Calculated properties

When Sr2RhSn8 (space group P4/mmm) is calculated with r2SCAN, the shear modulus G is 30.5 GPa, the Young's modulus (Y) is 77.5 GPa, the negative ratio of transverse to axial strain is 0.27, the calculated density is 7.05 g/cm3, the bulk modulus B is 56.3 GPa and the universal elastic anisotropy index is 0.06. When HfPt6Zn5 (space group Cmmm) is calculated with r2SCAN, the shear modulus G is 73.1 GPa, the Young's modulus (Y) is 195 GPa, the negative ratio of transverse to axial strain is 0.33, the calculated density is 15.7 g/cm3, the bulk modulus B is 196 GPa and the universal elastic anisotropy index is 0.45. When Pd6AuBi (space group Fm-3m) is calculated with r2SCAN, the shear modulus G is 34.7 GPa, the Young's modulus (Y) is 97.0 GPa, the negative ratio of transverse to axial strain is 0.40, the calculated density is 13.3 g/cm3, the bulk modulus B is 161 GPa and the universal elastic anisotropy index is 2.6. We ran r2SCAN+rVV10 on rhombohedral Gd₂(C₃H₂O₆)₃·6H₂O (space group #155) and found that its shear modulus G is 17.1 GPa, its Young's modulus (Y) is 45.2 GPa, its negative ratio of transverse to axial strain is 0.32, its calculated density is 2.52 g/cm3, its bulk modulus B is 39.6 GPa and its universal elastic anisotropy index is 2.0. When tetragonal Ba₂Zr₆BCl₁₇ (space group #87) is calculated with r2SCAN+rVV10, the shear modulus G is 17.5 GPa, the Young's modulus (Y) is 42.7 GPa, the negative ratio of transverse to axial strain is 0.22, the calculated density is 3.71 g/cm3, the bulk modulus B is 24.7 GPa and the universal elastic anisotropy index is 0.34. We ran r2SCAN on monoclinic Bi₄V₂O₁₁ (space group #14) and found that its shear modulus G is 36.4 GPa, its Young's modulus (Y) is 87.7 GPa, its negative ratio of transverse to axial strain is 0.20, its calculated density is 7.53 g/cm3, its bulk modulus B is 48.7 GPa and its universal elastic anisotropy index is 0.77. We ran r2SCAN+rVV10 on C4H6ClN3Zn (space group P21/c) and found that its shear modulus G is 8.3 GPa, its Young's modulus (Y) is 22.1 GPa, its negative ratio of transverse to axial strain is 0.33, its calculated density is 2.00 g/cm3, its bulk modulus B is 19.0 GPa and its universal elastic anisotropy index is 4.9. We ran r2SCAN on hexagonal SmCuPb (space group #186) and found that its shear modulus G is 48.4 GPa, its Young's modulus (Y) is 119 GPa, its negative ratio of transverse to axial strain is 0.23, its calculated density is 10 g/cm3, its bulk modulus B is 74.0 GPa and its universal elastic anisotropy index is 0.20. When monoclinic Sc₆CSe₃S₂ (space group #12) is calculated with r2SCAN, the shear modulus G is 66.6 GPa, the Young's modulus (Y) is 163 GPa, the negative ratio of transverse to axial strain is 0.22, the calculated density is 4.43 g/cm3, the bulk modulus B is 98.1 GPa and the universal elastic anisotropy index is 0.23. We ran r2SCAN on tetragonal Ca₂Cu₄Ga₃Si (space group #115) and found that its shear modulus G is 32.7 GPa, its Young's modulus (Y) is 86.8 GPa, its negative ratio of transverse to axial strain is 0.33, its calculated density is 5.57 g/cm3, its bulk modulus B is 82.1 GPa and its universal elastic anisotropy index is 0.35. When orthorhombic MgBeO₂ (space group #33) is calculated with r2SCAN, the shear modulus G is 81.2 GPa, the Young's modulus (Y) is 209 GPa, the negative ratio of transverse to axial strain is 0.29, the calculated density is 3.00 g/cm3, the bulk modulus B is 166 GPa and the universal elastic anisotropy index is 0.16. When rhombohedral ordered Sr₀.₅Ca₀.₅S (space group #166) is calculated with r2SCAN+rVV10, the shear modulus G is 39.4 GPa, the Young's modulus (Y) is 96.5 GPa, the negative ratio of transverse to axial strain is 0.22, the calculated density is 3.19 g/cm3, the bulk modulus B is 58.4 GPa and the universal elastic anisotropy index is 0.42.